RbSr3Cu4Cl12 (space group R32) / r2SCAN+U+rVV10 / mean Bader atomic volume of rubidium 29.5 Å^3 / mean Bader atomic volume of strontium 19.0 Å^3 / mean Bader atomic volume of copper 18.7 Å^3 / mean Bader atomic volume of chlorine 36.1 Å^3
ZrMn6Ga2Sn4 (space group P6/mmm) / DFT-r2SCAN / mean Bader atomic volume of zirconium 16.9 Å^3 / mean Bader atomic volume of manganese 13.7 Å^3 / mean Bader atomic volume of gallium 18.5 Å^3 / mean Bader atomic volume of tin 24.3 Å^3
Rb2PaNp2S6 (space group C2/m) / r2SCAN+rVV10 / mean Bader atomic volume of rubidium 28.9 Å^3 / mean Bader atomic volume of protactinium 20.5 Å^3 / mean Bader atomic volume of neptunium 21.3 Å^3 / mean Bader atomic volume of sulfur 33.7 Å^3
Sc12Co6Ge (space group Im-3) / DFT-r2SCAN / mean Bader atomic volume of scandium 13.6 Å^3 / mean Bader atomic volume of cobalt 23.5 Å^3 / mean Bader atomic volume of germanium 37.3 Å^3
TiNbCP (space group P-3m1) / DFT-r2SCAN / mean Bader atomic volume of titanium 8.8 Å^3 / mean Bader atomic volume of niobium 11.8 Å^3 / mean Bader atomic volume of carbon 12.8 Å^3 / mean Bader atomic volume of phosphorus 19.1 Å^3
Nb3NiB7 (space group Cmcm) / DFT-r2SCAN / mean Bader atomic volume of niobium 11.8 Å^3 / mean Bader atomic volume of nickel 8.8 Å^3 / mean Bader atomic volume of boron 8.0 Å^3
TlLa2NpO8 (space group P2/m) / DFT-r2SCAN / mean Bader atomic volume of thallium 18.4 Å^3 / mean Bader atomic volume of lanthanum 18.1 Å^3 / mean Bader atomic volume of neptunium 13.2 Å^3 / mean Bader atomic volume of oxygen 13.7 Å^3
LaScAl (space group P4/nmm) / DFT-r2SCAN / mean Bader atomic volume of lanthanum 32.9 Å^3 / mean Bader atomic volume of scandium 15.4 Å^3 / mean Bader atomic volume of aluminum 31.1 Å^3
Co2Zn (space group C2/m) / DFT-r2SCAN / mean Bader atomic volume of cobalt 11.4 Å^3 / mean Bader atomic volume of zinc 11.6 Å^3
HfZrAuN (space group Cmcm) / DFT-r2SCAN / mean Bader atomic volume of hafnium 13.7 Å^3 / mean Bader atomic volume of zirconium 13.7 Å^3 / mean Bader atomic volume of gold 23.7 Å^3 / mean Bader atomic volume of nitrogen 12.0 Å^3
HoCoSi (space group Pnma) / DFT-r2SCAN / mean Bader atomic volume of holmium 15.3 Å^3 / mean Bader atomic volume of cobalt 15.2 Å^3 / mean Bader atomic volume of silicon 18.6 Å^3
La6Ga2N (space group C2/m) / DFT-r2SCAN / mean Bader atomic volume of lanthanum 27.4 Å^3 / mean Bader atomic volume of gallium 38.3 Å^3 / mean Bader atomic volume of nitrogen 13.5 Å^3
RbWO(P2O7) (space group P21/c) / r2SCAN+U / mean Bader atomic volume of rubidium 26.4 Å^3 / mean Bader atomic volume of tungsten 10.2 Å^3 / mean Bader atomic volume of phosphorus 2.8 Å^3 / mean Bader atomic volume of oxygen 16.5 Å^3
La2Ni4Ge3Sb (space group P-4m2) / DFT-r2SCAN / mean Bader atomic volume of lanthanum 20.9 Å^3 / mean Bader atomic volume of nickel 14.8 Å^3 / mean Bader atomic volume of germanium 18.7 Å^3 / mean Bader atomic volume of antimony 21.6 Å^3
Cs3Cd4F12 (space group Im-3m) / DFT-r2SCAN / mean Bader atomic volume of cesium 30.4 Å^3 / mean Bader atomic volume of cadmium 13.8 Å^3 / mean Bader atomic volume of fluorine 15.0 Å^3
Sc4IrPt3 (space group Pmmm) / DFT-r2SCAN / mean Bader atomic volume of scandium 9.9 Å^3 / mean Bader atomic volume of iridium 25.1 Å^3 / mean Bader atomic volume of platinum 24.9 Å^3
C10H10N2O3 (space group P-1) / r2SCAN+rVV10 / mean Bader atomic volume of carbon 9.2 Å^3 / mean Bader atomic volume of hydrogen 3.8 Å^3 / mean Bader atomic volume of oxygen 17.0 Å^3 / mean Bader atomic volume of nitrogen 14.3 Å^3
CsC4O3SF9 (space group P21) / r2SCAN+rVV10 / mean Bader atomic volume of cesium 34.1 Å^3 / mean Bader atomic volume of carbon 3.8 Å^3 / mean Bader atomic volume of oxygen 16.8 Å^3 / mean Bader atomic volume of sulfur 4.8 Å^3 / mean Bader atomic volume of fluorine 14.9 Å^3
ZnInGaTe2Se2 (space group C2) / r2SCAN+rVV10 / mean Bader atomic volume of zinc 16.1 Å^3 / mean Bader atomic volume of indium 22.5 Å^3 / mean Bader atomic volume of gallium 16.2 Å^3 / mean Bader atomic volume of tellurium 39.7 Å^3 / mean Bader atomic volume of selenium 33.5 Å^3
KCdGeAs2 (space group P-1) / r2SCAN+rVV10 / mean Bader atomic volume of potassium 21.8 Å^3 / mean Bader atomic volume of cadmium 22.1 Å^3 / mean Bader atomic volume of germanium 18.8 Å^3 / mean Bader atomic volume of arsenic 33.5 Å^3
VMnRh4Ga2 (space group P4/mmm) / DFT-r2SCAN / mean Bader atomic volume of vanadium 9.2 Å^3 / mean Bader atomic volume of manganese 10.1 Å^3 / mean Bader atomic volume of rhodium 16.8 Å^3 / mean Bader atomic volume of gallium 11.4 Å^3
EuYbInS4 (space group Pnma) / r2SCAN+rVV10 / mean Bader atomic volume of europium 19.4 Å^3 / mean Bader atomic volume of ytterbium 15.0 Å^3 / mean Bader atomic volume of indium 19.2 Å^3 / mean Bader atomic volume of sulfur 32.8 Å^3
Sc3MnAl3Sn2 (space group P-62m) / DFT-r2SCAN / mean Bader atomic volume of scandium 12.5 Å^3 / mean Bader atomic volume of manganese 23.9 Å^3 / mean Bader atomic volume of aluminum 15.1 Å^3 / mean Bader atomic volume of tin 35.0 Å^3
AuBiSb (space group P213) / r2SCAN+rVV10 / mean Bader atomic volume of gold 24.5 Å^3 / mean Bader atomic volume of bismuth 27.8 Å^3 / mean Bader atomic volume of antimony 26.8 Å^3
Ca2MgIr2 (space group C2/c) / DFT-r2SCAN / mean Bader atomic volume of calcium 14.2 Å^3 / mean Bader atomic volume of magnesium 8.0 Å^3 / mean Bader atomic volume of iridium 36.1 Å^3
Ba3Ag2In4 (space group C2/m) / DFT-r2SCAN / mean Bader atomic volume of barium 29.1 Å^3 / mean Bader atomic volume of silver 31.4 Å^3 / mean Bader atomic volume of indium 34.1 Å^3
Zr2V3Si4 (space group P21/c) / DFT-r2SCAN / mean Bader atomic volume of zirconium 13.8 Å^3 / mean Bader atomic volume of vanadium 10.9 Å^3 / mean Bader atomic volume of silicon 18.4 Å^3
Pr3CCl5 (space group C2/c) / r2SCAN+rVV10 / mean Bader atomic volume of praseodymium 20.6 Å^3 / mean Bader atomic volume of carbon 21.9 Å^3 / mean Bader atomic volume of chlorine 30.3 Å^3
CrNbMoO6 (space group C2/c) / r2SCAN+U / mean Bader atomic volume of chromium 7.6 Å^3 / mean Bader atomic volume of niobium 8.8 Å^3 / mean Bader atomic volume of molybdenum 10.7 Å^3 / mean Bader atomic volume of oxygen 11.9 Å^3
CsEuHgTe3 (space group Cmcm) / r2SCAN+rVV10 / mean Bader atomic volume of cesium 39.0 Å^3 / mean Bader atomic volume of europium 20.3 Å^3 / mean Bader atomic volume of mercury 27.3 Å^3 / mean Bader atomic volume of tellurium 46.6 Å^3
ZrPd7As2 (space group I4/mmm) / DFT-r2SCAN / mean Bader atomic volume of zirconium 12.6 Å^3 / mean Bader atomic volume of palladium 17.4 Å^3 / mean Bader atomic volume of arsenic 15.1 Å^3
La3Mg2Pt3In (space group Amm2) / DFT-r2SCAN / mean Bader atomic volume of lanthanum 22.7 Å^3 / mean Bader atomic volume of magnesium 7.8 Å^3 / mean Bader atomic volume of platinum 35.2 Å^3 / mean Bader atomic volume of indium 24.0 Å^3